Within r2SCAN, non-crystalline cobalt-gallium-boron (83 at.% Co, 5 at.% Ga and 12 at.% B) (remark: a learned potential made the glass) is found to have a material density of 8.562 g/cm^3, an average atomic coordination of 12.2, an average nearest-neighbor bond length of 2.450 Å and an E_form of 0.0572 eV per atom. Si20.6La13.1Ti1.8O64.5 glass was studied in a learned potential, where its mass density ρ_m equals 3.964 g/cm^3, its total atom concentration equals 67.82 atoms/nm³ and its mean cationic coordination number equals 5.242. Within a learned potential, germanium-arsenic-selenium glass (28 at.% Ge, 18 at.% As and 54 at.% Se) is found to have a mass density ρ_m of 4.269 g/cm^3, a total atom concentration of 33.62 atoms/nm³ and an average coordination number Z of 2.748. Within r2SCAN with HSE06's shift, germanium-antimony-tellurium glass (29 at.% Ge, 22 at.% Sb and 49 at.% Te) (remark: a learned potential made the glass) is found to have a refractive index at a wavelength of 1550 nm of 5.068. non-crystalline cobalt-iron-niobium (45 at.% Co, 45 at.% Fe and 10 at.% Nb) was studied in r2SCAN (remark: a learned potential made the glass), where its material density equals 8.320 g/cm^3, its average atomic coordination equals 12.8, its average nearest-neighbor bond length equals 2.600 Å and its E_form equals 0.0713 eV per atom. Zn16.4Sn12.1Zr8.6In2O60.9 glass was studied in r2SCAN with HSE06's shift (remark: a learned potential made the glass), where its refractive index at a wavelength of 633 nm equals 2.081. Within r2SCAN, Ta15.4Zr9.2Hf6.2O69.2 glass (remark: a learned potential made the glass) is found to have a static dielectric constant ε_0 of 21.0. Si17.1Al12.2La11.4O38.5N20.7 glass was studied in r2SCAN+rVV10 (remark: a learned potential made the glass), where its material density equals 4.177 g/cm^3, its modulus of elasticity equals 125 GPa, its mean cationic coordination number ⟨CN⟩ equals 4.90, its average nearest-neighbor bond length equals 2.068 Å and its E_form equals -2.60 eV per atom. germanium-arsenic-tellurium glass (30 at.% Ge, 27 at.% As and 43 at.% Te) was studied in r2SCAN (remark: a learned potential made the glass), where its static dielectric constant ε_0 equals 21.0. Within r2SCAN, Hf28.2Al6.2O65.6 glass (remark: a learned potential made the glass) is found to have a static dielectric constant ε_0 of 17.5. amorphous As30Ge11Te59 was studied in r2SCAN with HSE06's shift (remark: a learned potential made the glass), where its refractive index at a wavelength of 1550 nm equals 4.244. In30.8W4.1Sn2.2O62.9 glass was studied in r2SCAN (remark: a learned potential made the glass), where its static dielectric constant ε_0 equals 17.8. Within r2SCAN with HSE06's shift, Hf22.1Al10.5Ba7.6O44.2N15.5 glass (remark: a learned potential made the glass) is found to have a calculated optical band gap (Tauc) of 3.83 eV and a refractive index at a wavelength of 633 nm of 2.063. amorphous Si90B10 oxynitride with 68% N was studied in r2SCAN+rVV10 (remark: a learned potential made the glass), where its material density equals 2.848 g/cm^3, its modulus of elasticity equals 200 GPa, its mean cationic coordination number ⟨CN⟩ equals 3.91, its average nearest-neighbor bond length equals 1.694 Å and its E_form equals -1.55 eV per atom. Hf11.8Zr11.8Ta8.3O68.1 glass was studied in r2SCAN (remark: a learned potential made the glass), where its static dielectric constant ε_0 equals 20.5. amorphous As22Se57S21 was studied in r2SCAN with HSE06's shift (remark: a learned potential made the glass; this method failed a lab check: Tauc gap, between like materials), where its calculated optical band gap (Tauc) equals 1.66 eV.